Calculated properties

Formula; Symmetry; System; Method; Remark; Tensile surface stress averaged over directions [N/m]
LaIr2Si; Cmcm; (001) slab, outermost layer LaIr2Si, subsurface LaIr2Si; DFT (r2SCAN); -; 1.5
Er3CuSiS7; P6_3; (10-10) slab, outermost layer S, subsurface S and Er; DFT (r2SCAN); 4f levels left out; 1.1
CaFe5O7; Cmcm; (130) slab, outermost layer CaO (out of CaO3), subsurface 2 O, 2 Fe, 2 O (out of CaO3), 2 Fe, 2 O, 2 Fe, 2 O, 2 Fe, CaO3, 2 Fe, 2 O, 2 O, 2 Fe, CaO3 and 2 Fe; r2SCAN+U; -; 2.2
Ba5In4Te4S7; Imm2; (010) slab, outermost layer Te, subsurface In; r2SCAN+rVV10; -; 0.2